We ran PET-OMat-S (machine-learned potential) on Mn5FeGe2 in Amm2, No. 38 (under +3% shear between [100] and [010]) and found that its strain energy per atom is 0.987 meV/atom and its σ_shear is 0.900 GPa.